Task: estimate the r²SCAN result for Cl at a Σ = 19 (116)[11̄0] symmetric tilt GB in body-centred cubic Mo (Γ = 1/0.61 atoms/nm²) (remark: not checked against measurements).
Answer: free-surface segregation energy from a substitutional site in bulk Mo (negative if bound) (solute at its most stable site on either fracture surface) -6.55 eV